Relaxed structures from a DFT study of these cases:
- an N dangling bond (backed by two Ga and one Al) with Se in place of the N near the interface of SiO2 on the polar faces of Al0.25Ga0.75N
- an N dangling bond (backed by two Ga and one Al) near the interface of SiO2 on the polar faces of Al0.25Ga0.75N

They can include metastable forms and reference structures, such as a clean host or a free molecule. Learned potentials proposed many of the starting structures, and made any amorphous part.

A periodic cell (Al20Ga59H5N74O73SeSi33, charge +2), relaxed in r2SCAN:
265
Lattice="11.4786 0 0 -0.4415 11.4701 0 0.8757 -0.6175 24.9292" pbc="T T T"
Se 1.074 3.393 0.233
N 2.317 8.797 0.442
N 8.49 7.175 0.483
N 4.628 11.05 0.588
N 9.361 4.165 0.686
N 6.233 4.888 0.744
N 3.333 5.751 0.708
N 0.141 6.496 0.698
N 5.436 7.939 0.678
N 1.892 0.347 0.847
N 10.753 9.566 0.842
N 7.774 10.307 0.839
N 10.355 1.077 0.918
N 7.258 1.884 0.866
N 4.215 2.657 0.964
Ga 10.271 7.738 1.229
Ga 4.1 9.287 1.214
Ga 6.795 0.073 1.349
Ga 3.749 0.826 1.304
Ga 8.008 5.418 1.253
Ga 1.924 7.019 1.268
Ga 7.218 8.509 1.305
Al 1.066 10.01 1.265
Ga 9.038 2.379 1.395
Ga 2.966 4.006 1.446
Ga 11.049 4.806 1.359
Al 5.045 6.196 1.373
Al 9.463 10.819 1.441
Al 0.569 1.475 1.495
Ga 5.972 3.155 1.507
N 8.044 5.446 3.248
N 10.28 7.717 3.216
N 4.116 9.217 3.223
N 1.11 9.967 3.198
N 6.785 0.08 3.305
N 3.733 0.841 3.285
N 0.635 1.618 3.334
N 8.992 2.395 3.349
N 11.177 4.689 3.286
N 5.019 6.216 3.278
N 1.981 7.002 3.259
N 7.169 8.476 3.26
N 9.449 10.783 3.318
N 5.932 3.199 3.421
N 2.837 3.99 3.363
Ga 1.973 0.3 3.888
Ga 10.322 1.107 3.943
Ga 4.148 2.632 3.947
Ga 1.048 3.425 3.916
Ga 9.391 4.199 3.927
Al 6.329 4.973 3.926
Al 3.278 5.752 3.915
Ga 0.177 6.49 3.879
Ga 8.523 7.219 3.897
Al 5.435 7.985 3.87
Al 2.395 8.751 3.884
Ga 10.794 9.494 3.867
Ga 7.666 10.262 3.922
Ga 4.585 11.009 3.917
Ga 7.226 1.861 3.97
N 1.95 0.334 5.832
N 6.337 4.971 5.824
N 3.244 5.753 5.816
N 5.426 8.024 5.785
N 2.415 8.736 5.815
N 10.787 9.509 5.82
N 10.331 1.106 5.877
N 7.207 1.833 5.909
N 4.128 2.643 5.887
N 1.009 3.44 5.859
N 9.456 4.209 5.877
N 0.197 6.45 5.855
N 8.536 7.243 5.856
N 7.636 10.303 5.883
N 4.611 11.004 5.888
Ga 2.795 3.954 6.448
Al 11.201 4.693 6.446
Al 1.941 6.983 6.424
Al 6.776 0.081 6.488
Ga 3.715 0.834 6.482
Ga 0.632 1.621 6.471
Ga 8.992 2.392 6.462
Ga 5.912 3.182 6.487
Ga 8.091 5.461 6.515
Ga 5.023 6.246 6.506
Ga 10.315 7.741 6.462
Ga 7.185 8.502 6.501
Al 4.152 9.252 6.457
Ga 1.068 10.024 6.465
Ga 9.443 10.771 6.456
N 11.199 4.669 8.34
N 1.94 6.962 8.332
N 6.775 0.103 8.388
N 3.686 0.885 8.438
N 0.663 1.577 8.419
N 8.992 2.382 8.384
N 5.878 3.223 8.445
N 2.821 3.918 8.39
N 10.292 7.774 8.42
N 4.19 9.231 8.374
N 1.079 10.094 8.434
N 9.455 10.765 8.398
N 8.05 5.444 8.473
N 5.072 6.245 8.504
N 7.147 8.48 8.473
Al 4.13 2.672 8.94
Ga 0.137 6.464 8.942
Ga 2.395 8.762 8.933
Ga 10.327 1.099 8.983
Ga 7.219 1.905 9.028
Ga 1.048 3.387 9.031
Ga 9.431 4.165 9.016
Ga 3.286 5.685 9.031
Ga 7.674 10.281 9.014
Ga 4.572 11.041 9.036
Al 1.974 0.369 9.061
Al 6.329 4.947 9.132
Ga 8.528 7.239 9.101
Ga 10.799 9.54 9.093
Al 5.431 8.008 9.16
N 4.089 2.737 10.782
N 10.31 1.119 10.886
N 9.45 4.103 10.931
N 0.159 6.502 10.876
N 2.372 8.691 10.868
N 7.708 10.291 10.931
N 2.005 0.399 11.009
N 7.264 1.917 10.978
N 0.994 3.314 10.983
N 3.21 5.722 11.023
N 4.542 11.027 11.022
N 6.326 4.93 11.095
N 8.543 7.249 11.053
N 10.844 9.589 11.111
Al 1.888 6.963 11.208
N 5.353 8.081 11.154
Ga 6.798 0.114 11.528
Ga 3.818 1.008 11.537
Ga 11.209 4.678 11.522
Al 0.561 1.538 11.574
Al 9.026 2.367 11.57
Ga 5.829 3.083 11.586
Ga 2.76 3.899 11.634
Ga 1.207 10.067 11.623
Ga 9.437 10.838 11.584
Ga 8.154 5.409 11.657
Ga 10.334 7.746 11.726
Ga 7.217 8.547 11.702
Al 3.953 9.344 11.671
Ga 4.984 6.22 11.809
O 5.065 1.958 13.016
O 2.652 9.795 13.105
O 11.72 0.944 13.186
H 2.747 3.777 13.167
O 6.957 -0.058 13.295
O 9.327 2.142 13.258
O 11.401 5.148 13.258
H 10.484 7.86 13.267
O 8.715 5.226 13.361
O 7.539 8.921 13.464
O 4.995 6.007 13.624
O 9.094 11.041 13.739
Si 10.307 1.087 13.976
Si 7.504 10.416 14.06
Si 10.101 5.231 14.195
O 3.274 7.702 14.522
Si 5.198 2.273 14.633
O 6.385 3.406 14.733
Si 3.002 9.284 14.67
Si 4.125 6.366 14.939
O 4.404 10.035 14.879
O 3.721 2.742 15.097
O 10.09 6.57 15.14
O 10.168 4.012 15.233
O 2.971 5.245 15.214
O 10.631 1.465 15.507
O 5.585 1.017 15.554
O 6.912 10.486 15.572
O 1.153 3.242 15.684
Si 2.685 3.763 15.812
O 7.75 5.603 15.832
O 1.903 9.525 15.821
Si 5.356 10.916 15.852
Si 11.074 2.956 16.032
Si 7.114 4.088 16.031
O 5.01 6.616 16.31
Si 8.93 6.686 16.264
O 8.639 8.284 16.486
O 10.932 9.651 16.627
O 8.129 3.031 16.712
O 5.904 4.301 17.09
Si 0.972 9.378 17.164
Si 9.482 9.402 17.333
O 4.843 10.563 17.331
O 2.996 3.792 17.372
O 10.61 3.074 17.586
Si 5.568 5.791 17.636
O 8.635 10.761 17.603
O 9.451 6.182 17.711
O 1.063 7.91 17.891
Si 9.044 2.979 18.065
O 1.444 10.51 18.242
O 6.908 6.305 18.441
Si 3.131 4.613 18.739
O 4.38 5.651 18.711
O 9.873 8.909 18.831
Si 5.363 -0.465 18.887
Si 8.471 0.041 18.933
O 8.849 1.599 18.856
Si 8.409 5.793 18.898
O 8.545 4.18 19.046
O 1.816 5.527 18.965
O 6.898 -0.095 19.122
O 4.494 0.891 19.115
Si 1.368 7.053 19.262
Si 1.687 -0.382 19.762
O 3.4 3.432 19.796
O 4.453 9.721 19.778
O 2.089 1.175 19.937
O 2.587 7.811 20.002
Si 3.57 1.85 20.059
Si 9.946 9.84 20.171
O 8.656 10.793 20.247
O 11.193 10.855 20.184
O 8.883 6.504 20.264
O 11.56 6.882 20.254
Si 3.268 9.099 20.697
O 2.161 10.274 20.819
Si 10.169 7.127 21.032
O 10.019 8.716 21.311
O 4.292 1.88 21.506
O 5.81 -0.242 22.072
O 3.668 8.641 22.215
O 10.094 6.46 22.547
Si 5.221 1.159 22.579
O 6.158 8.649 23.148
O 5.342 4.18 23.223
O 1.555 7.309 23.211
O 1.541 0.707 23.334
O 11.443 4.312 23.265
O 2.763 4.795 23.289
O 6.415 1.943 23.361
O 10.232 1.905 23.413
O 8.77 4.075 23.354
O 7.4 6.237 23.394
O 4.701 6.626 23.518
Si 2.737 8.332 23.524
Ga 6.02 10.382 23.525
O 8.205 -0.553 23.574
O 8.706 8.32 23.563
O 10.332 10.31 23.605
O 4.136 0.615 23.738
Ga 7.016 3.728 23.715
Ga 1.162 5.594 23.658
Si 8.957 6.74 23.663
O 2.032 9.796 23.678
Ga 11.292 0.545 23.845
Si 10.199 3.458 23.788
Si 4.217 5.103 23.831
Si 6.171 7.247 23.826
Si 2.728 -0.121 24
Si 8.855 9.846 23.991
H 11.572 9.044 24.749
H 8.099 1.238 24.769
H 5.175 2.088 24.878

A periodic cell (Al20Ga59H5N74O73SeSi33, charge +3, net moment 1 μB), relaxed in r2SCAN:
265
Lattice="11.4786 0 0 -0.4415 11.4701 0 0.8757 -0.6175 24.9292" pbc="T T T"
Se 1.064 3.374 0.177
N 2.292 8.823 0.416
N 8.492 7.173 0.474
N 4.636 11.05 0.572
N 9.343 4.158 0.665
N 6.224 4.887 0.727
N 3.314 5.748 0.672
N 0.143 6.482 0.673
N 5.433 7.942 0.661
N 10.756 9.568 0.844
N 7.784 10.307 0.827
N 1.905 0.344 0.869
N 10.351 1.079 0.926
N 7.26 1.88 0.855
N 4.232 2.644 0.95
Ga 7.992 5.42 1.241
Ga 1.919 7.024 1.244
Ga 10.269 7.737 1.223
Ga 4.097 9.292 1.191
Ga 6.8 0.069 1.339
Ga 3.773 0.818 1.319
Ga 10.999 4.822 1.34
Al 5.037 6.198 1.347
Ga 7.217 8.511 1.295
Al 1.062 10.011 1.296
Ga 9.027 2.379 1.405
Ga 3.007 3.999 1.411
Al 0.567 1.471 1.51
Ga 5.983 3.155 1.5
Al 9.462 10.816 1.452
N 8.041 5.442 3.235
N 1.977 7 3.239
N 10.279 7.71 3.208
N 4.112 9.215 3.206
N 1.106 9.963 3.21
N 6.785 0.076 3.295
N 3.735 0.836 3.287
N 0.633 1.611 3.336
N 8.989 2.39 3.347
N 2.829 3.981 3.321
N 11.175 4.679 3.253
N 5.013 6.211 3.255
N 7.168 8.473 3.25
N 9.45 10.777 3.322
N 5.932 3.195 3.411
Al 5.43 7.98 3.85
Ga 1.973 0.299 3.894
Ga 10.319 1.104 3.948
Ga 4.148 2.628 3.937
Ga 1.046 3.418 3.903
Ga 9.385 4.193 3.919
Al 6.324 4.97 3.91
Al 3.273 5.746 3.889
Ga 0.177 6.482 3.865
Ga 8.519 7.214 3.888
Al 2.396 8.746 3.875
Ga 10.788 9.486 3.872
Ga 7.662 10.259 3.917
Ga 4.588 11.002 3.911
Ga 7.222 1.856 3.967
N 1.95 0.327 5.832
N 1.008 3.433 5.843
N 6.333 4.964 5.809
N 3.243 5.742 5.793
N 0.196 6.439 5.85
N 5.423 8.017 5.768
N 2.416 8.728 5.808
N 10.785 9.499 5.828
N 10.33 1.1 5.877
N 7.205 1.828 5.905
N 4.125 2.638 5.874
N 9.454 4.201 5.865
N 8.534 7.236 5.854
N 7.634 10.3 5.878
N 4.612 10.998 5.882
Ga 2.791 3.945 6.437
Al 11.197 4.676 6.432
Al 1.947 6.974 6.404
Al 4.155 9.247 6.443
Ga 1.072 10.019 6.45
Ga 9.438 10.77 6.448
Al 6.776 0.078 6.482
Ga 3.715 0.829 6.474
Ga 0.631 1.614 6.466
Ga 8.99 2.385 6.458
Ga 5.908 3.175 6.477
Ga 8.086 5.447 6.496
Ga 5.022 6.239 6.485
Ga 10.312 7.731 6.453
Ga 7.178 8.5 6.48
N 11.2 4.649 8.328
N 1.955 6.955 8.317
N 6.777 0.098 8.384
N 3.685 0.874 8.431
N 0.664 1.569 8.419
N 8.993 2.375 8.384
N 5.875 3.212 8.436
N 2.821 3.906 8.378
N 10.291 7.758 8.446
N 4.193 9.225 8.363
N 1.081 10.087 8.432
N 9.453 10.761 8.398
N 8.043 5.423 8.461
N 5.076 6.239 8.487
N 7.139 8.477 8.457
Al 4.128 2.662 8.932
Ga 0.165 6.434 8.876
Ga 2.404 8.759 8.912
Ga 10.327 1.098 8.981
Ga 7.219 1.9 9.019
Ga 1.053 3.375 9.03
Ga 9.43 4.154 9.005
Ga 3.3 5.664 9.013
Ga 8.483 7.217 9.043
Ga 10.802 9.556 9.035
Ga 7.669 10.276 9.003
Ga 4.574 11.037 9.022
Al 1.975 0.366 9.053
Al 6.319 4.932 9.115
Al 5.43 8 9.143
N 4.093 2.718 10.772
N 0.201 6.477 10.847
N 10.322 1.099 10.894
N 9.451 4.107 10.931
N 2.387 8.689 10.853
N 7.715 10.277 10.924
N 2 0.38 11.007
N 7.275 1.91 10.979
N 1.005 3.31 10.991
N 3.228 5.707 11.004
N 8.521 7.215 11.042
N 4.548 11.019 11.013
N 6.316 4.919 11.083
Al 1.933 6.957 11.159
N 5.368 8.072 11.152
N 10.847 9.545 11.183
Ga 10.319 7.718 11.295
Ga 6.804 0.108 11.513
Ga 3.821 0.996 11.521
Ga 11.218 4.657 11.497
Al 0.571 1.532 11.575
Al 9.04 2.36 11.55
Ga 5.826 3.065 11.571
Ga 8.137 5.363 11.632
Ga 1.236 10.053 11.625
Ga 9.429 10.834 11.585
Ga 2.776 3.883 11.653
Ga 7.216 8.555 11.705
Al 3.974 9.336 11.653
Ga 4.987 6.207 11.801
O 5.07 1.955 13.021
O 2.661 9.774 13.102
O 11.741 0.976 13.204
H 2.795 3.8 13.175
O 11.307 5.294 13.225
O 6.946 -0.102 13.281
O 9.369 2.213 13.253
O 8.611 5.242 13.387
O 7.645 8.915 13.459
O 4.999 6.046 13.627
O 9.097 11.088 13.74
Si 10.321 1.126 13.97
Si 10.006 5.153 14.124
Si 7.522 10.412 14.052
Si 5.196 2.259 14.633
O 3.241 7.697 14.571
Si 3.002 9.287 14.673
O 6.373 3.409 14.75
Si 4.126 6.372 14.945
O 4.403 10.029 14.891
O 3.728 2.718 15.13
O 9.987 6.642 15.107
O 2.985 5.241 15.226
O 10.199 4.097 15.284
H 10.841 7.037 15.339
O 5.618 1.009 15.548
O 10.618 1.515 15.507
O 6.924 10.463 15.563
O 1.16 3.27 15.696
Si 2.707 3.758 15.826
O 7.731 5.614 15.808
O 1.871 9.543 15.801
Si 5.372 10.908 15.852
Si 7.09 4.078 16.046
Si 11.089 2.982 16.055
O 5.02 6.62 16.317
Si 8.775 6.724 16.348
O 8.582 8.318 16.515
O 10.901 9.59 16.582
O 8.15 3.068 16.719
O 5.911 4.313 17.122
Si 0.957 9.392 17.153
O 4.861 10.563 17.333
O 3.015 3.799 17.385
Si 9.464 9.441 17.351
O 10.618 3.103 17.603
O 8.635 10.804 17.608
Si 5.556 5.805 17.651
O 9.445 6.194 17.703
O 1.05 7.912 17.859
Si 9.054 2.999 18.083
O 1.384 10.536 18.224
O 6.928 6.333 18.413
O 4.385 5.664 18.736
Si 3.132 4.622 18.753
O 9.879 8.946 18.832
Si 5.359 -0.448 18.888
O 8.854 1.624 18.872
O 1.816 5.543 18.943
Si 8.41 5.807 18.925
Si 8.462 0.069 18.952
O 6.89 -0.059 19.125
O 4.479 0.903 19.098
O 8.554 4.202 19.062
Si 1.37 7.067 19.248
Si 1.669 -0.354 19.754
O 3.395 3.448 19.813
O 4.448 9.736 19.774
O 2.086 1.196 19.936
O 2.585 7.836 19.971
Si 3.573 1.863 20.064
O 11.557 6.895 20.231
Si 9.945 9.869 20.186
O 11.176 10.903 20.188
O 8.886 6.547 20.261
O 8.64 10.801 20.254
Si 3.261 9.117 20.692
O 2.142 10.284 20.791
Si 10.184 7.147 21.039
O 10.045 8.736 21.311
O 4.305 1.882 21.502
O 5.782 -0.255 22.066
O 3.631 8.651 22.212
O 10.103 6.46 22.535
Si 5.243 1.161 22.573
O 6.181 8.656 23.123
O 5.328 4.176 23.2
O 2.755 4.851 23.226
O 1.485 7.367 23.222
O 8.758 4.084 23.337
O 11.441 4.319 23.258
O 6.439 1.934 23.356
O 10.235 1.919 23.372
O 7.409 6.25 23.378
O 1.561 0.859 23.489
O 4.712 6.639 23.503
O 8.744 8.325 23.55
Si 2.679 8.383 23.513
Ga 6.041 10.388 23.498
O 8.229 -0.549 23.557
Ga 1.155 5.619 23.622
O 1.991 9.874 23.622
O 10.356 10.327 23.586
O 4.142 0.654 23.745
Ga 7 3.716 23.693
Si 8.963 6.742 23.655
Si 10.188 3.469 23.763
Si 4.209 5.119 23.78
Si 6.177 7.257 23.806
Ga 11.253 0.564 23.883
Si 2.761 -0.089 24.047
Si 8.876 9.85 23.98
H 8.095 1.241 24.758
H 11.581 9.046 24.751
H 5.214 2.059 24.864

A periodic cell (Al20Ga59H5N74O73SeSi33, charge +4), relaxed in r2SCAN:
265
Lattice="11.4786 0 0 -0.4415 11.4701 0 0.8757 -0.6175 24.9292" pbc="T T T"
Se 1.061 3.397 0.25
N 2.312 8.802 0.435
N 8.487 7.176 0.478
N 4.628 11.05 0.588
N 9.357 4.165 0.687
N 6.232 4.89 0.741
N 3.33 5.752 0.708
N 0.136 6.501 0.694
N 5.431 7.938 0.67
N 10.751 9.569 0.845
N 7.772 10.304 0.836
N 1.898 0.346 0.852
N 10.35 1.072 0.922
N 7.258 1.883 0.865
N 4.215 2.654 0.959
Ga 10.262 7.745 1.224
Ga 4.098 9.286 1.211
Ga 6.796 0.071 1.349
Ga 3.753 0.823 1.311
Ga 8.003 5.423 1.252
Ga 1.921 7.024 1.265
Ga 7.213 8.508 1.3
Al 1.065 10.01 1.27
Ga 9.036 2.378 1.396
Ga 2.978 4.007 1.446
Ga 11.028 4.826 1.361
Al 5.044 6.199 1.373
Al 9.457 10.815 1.444
Al 0.565 1.461 1.499
Ga 5.973 3.155 1.502
N 8.046 5.444 3.247
N 10.281 7.716 3.215
N 4.117 9.216 3.221
N 1.11 9.967 3.203
N 6.785 0.078 3.307
N 3.735 0.84 3.29
N 0.633 1.618 3.34
N 11.181 4.689 3.284
N 5.019 6.214 3.278
N 1.981 7.002 3.257
N 7.169 8.474 3.258
N 9.449 10.781 3.323
N 8.993 2.393 3.352
N 5.933 3.197 3.417
N 2.835 3.986 3.361
Ga 1.974 0.298 3.892
Ga 10.32 1.104 3.947
Ga 4.151 2.629 3.948
Ga 1.051 3.423 3.919
Ga 9.39 4.197 3.925
Al 6.328 4.971 3.925
Al 3.279 5.753 3.913
Ga 0.181 6.494 3.879
Ga 8.523 7.218 3.895
Al 5.435 7.983 3.87
Al 2.397 8.751 3.885
Ga 10.796 9.493 3.868
Ga 7.665 10.257 3.922
Ga 4.586 11.004 3.919
Ga 7.224 1.858 3.969
N 1.95 0.334 5.84
N 6.339 4.968 5.825
N 3.245 5.751 5.817
N 5.428 8.022 5.787
N 2.415 8.735 5.819
N 10.789 9.508 5.825
N 10.334 1.104 5.884
N 7.21 1.831 5.911
N 4.13 2.642 5.89
N 1.011 3.438 5.863
N 9.459 4.207 5.878
N 0.198 6.449 5.856
N 8.539 7.242 5.858
N 7.639 10.3 5.886
N 4.612 11.002 5.891
Ga 2.799 3.954 6.449
Al 11.203 4.694 6.448
Al 1.944 6.982 6.426
Al 6.777 0.077 6.489
Ga 3.718 0.833 6.485
Ga 0.635 1.62 6.476
Ga 8.991 2.391 6.462
Ga 5.914 3.181 6.487
Ga 8.09 5.461 6.512
Ga 5.025 6.245 6.505
Ga 10.316 7.74 6.464
Ga 7.184 8.5 6.501
Al 4.153 9.251 6.46
Ga 1.071 10.022 6.471
Ga 9.443 10.767 6.46
N 11.203 4.67 8.348
N 1.942 6.96 8.337
N 6.78 0.098 8.391
N 3.69 0.884 8.443
N 0.666 1.576 8.427
N 8.997 2.38 8.389
N 5.882 3.218 8.447
N 2.825 3.917 8.396
N 10.295 7.775 8.427
N 4.193 9.228 8.378
N 1.081 10.092 8.441
N 9.459 10.762 8.405
N 8.054 5.441 8.472
N 5.074 6.242 8.506
N 7.15 8.477 8.476
Al 4.135 2.667 8.942
Ga 0.144 6.465 8.946
Ga 2.399 8.761 8.943
Ga 10.332 1.095 8.991
Ga 7.222 1.899 9.03
Ga 1.054 3.385 9.03
Ga 9.434 4.165 9.016
Ga 3.29 5.686 9.032
Ga 7.679 10.278 9.021
Ga 4.574 11.036 9.04
Al 1.98 0.365 9.069
Al 6.331 4.943 9.131
Ga 8.532 7.237 9.1
Ga 10.806 9.539 9.104
Al 5.432 8.004 9.164
N 4.087 2.738 10.79
N 10.314 1.115 10.893
N 9.453 4.1 10.933
N 0.155 6.508 10.886
N 2.375 8.69 10.876
N 7.715 10.288 10.938
N 2.01 0.4 11.015
N 7.268 1.913 10.979
N 0.995 3.312 10.989
N 3.209 5.721 11.028
N 4.545 11.025 11.024
N 6.328 4.925 11.094
N 8.54 7.248 11.055
N 10.848 9.589 11.132
Al 1.89 6.967 11.226
N 5.356 8.078 11.158
Ga 6.795 0.112 11.532
Ga 11.21 4.678 11.525
Ga 3.823 1.003 11.552
Al 0.567 1.531 11.585
Al 9.025 2.363 11.581
Ga 5.835 3.081 11.594
Ga 2.763 3.903 11.621
Ga 1.218 10.071 11.647
Ga 9.437 10.837 11.615
Ga 8.145 5.409 11.659
Ga 10.329 7.747 11.722
Ga 7.211 8.548 11.712
Al 3.955 9.344 11.682
Ga 4.987 6.221 11.813
O 5.072 1.944 13.01
O 2.65 9.81 13.105
O 11.724 0.932 13.192
H 2.72 3.789 13.17
O 6.964 -0.063 13.294
O 9.342 2.144 13.263
O 11.409 5.139 13.258
H 10.418 7.853 13.282
O 8.726 5.199 13.354
O 7.547 8.923 13.469
O 5.001 5.999 13.621
O 9.098 11.042 13.742
Si 10.316 1.086 13.989
Si 7.508 10.416 14.075
Si 10.112 5.22 14.199
O 3.275 7.701 14.486
Si 5.199 2.269 14.629
O 6.387 3.399 14.723
Si 3.002 9.283 14.668
Si 4.121 6.369 14.93
O 4.41 10.026 14.87
O 3.712 2.75 15.062
O 10.09 6.576 15.119
O 10.179 4.017 15.247
O 2.963 5.245 15.186
O 10.636 1.467 15.516
O 5.57 1.012 15.552
O 6.907 10.492 15.578
O 1.158 3.241 15.696
Si 2.687 3.766 15.804
O 7.756 5.604 15.804
O 1.907 9.516 15.819
Si 5.347 10.911 15.855
Si 7.117 4.087 16.022
Si 11.081 2.954 16.051
O 4.994 6.619 16.304
Si 8.925 6.693 16.253
O 8.641 8.291 16.466
O 10.935 9.649 16.62
O 8.134 3.035 16.705
O 5.908 4.312 17.076
Si 0.973 9.377 17.161
Si 9.485 9.406 17.326
O 4.824 10.555 17.328
O 3.031 3.811 17.356
O 10.609 3.079 17.598
Si 5.571 5.799 17.628
O 8.638 10.766 17.594
O 9.453 6.185 17.695
O 1.067 7.914 17.893
Si 9.039 2.982 18.067
O 1.443 10.514 18.236
O 6.917 6.32 18.418
Si 3.14 4.624 18.733
O 4.393 5.657 18.714
O 9.867 8.906 18.823
Si 5.358 -0.46 18.881
Si 8.469 0.042 18.924
O 8.844 1.602 18.854
Si 8.412 5.798 18.888
O 8.536 4.187 19.038
O 1.825 5.534 18.953
O 6.893 -0.09 19.104
O 4.489 0.897 19.105
Si 1.374 7.057 19.261
Si 1.675 -0.38 19.752
O 3.394 3.434 19.785
O 4.454 9.738 19.793
O 2.078 1.177 19.927
Si 3.556 1.851 20.041
O 2.592 7.813 20.011
Si 9.938 9.838 20.163
O 8.645 10.788 20.239
O 11.183 10.856 20.177
O 8.89 6.505 20.255
O 11.568 6.881 20.256
Si 3.261 9.109 20.698
O 2.149 10.28 20.817
Si 10.174 7.128 21.024
O 10.019 8.716 21.308
O 4.267 1.873 21.499
O 5.851 -0.216 22.066
O 3.665 8.671 22.227
O 10.1 6.462 22.545
Si 5.207 1.168 22.564
O 6.145 8.648 23.142
O 5.335 4.169 23.222
O 1.562 7.305 23.2
O 6.396 1.967 23.345
O 8.777 4.084 23.348
O 11.45 4.298 23.271
O 2.751 4.769 23.31
O 1.546 0.751 23.378
O 10.218 1.899 23.425
O 7.396 6.228 23.39
O 4.701 6.612 23.501
Si 2.724 8.348 23.523
Ga 6.018 10.38 23.53
O 8.203 -0.553 23.574
Ga 1.153 5.6 23.646
O 8.689 8.318 23.556
O 10.334 10.304 23.604
O 4.144 0.593 23.724
Ga 7.024 3.762 23.709
Si 8.956 6.738 23.654
O 1.995 9.805 23.677
Ga 11.281 0.54 23.844
Si 10.195 3.454 23.787
Si 4.211 5.098 23.835
Si 6.168 7.242 23.818
Si 2.729 -0.122 24.01
Si 8.853 9.841 23.987
H 8.108 1.235 24.768
H 11.57 9.051 24.753
H 5.175 2.083 24.872
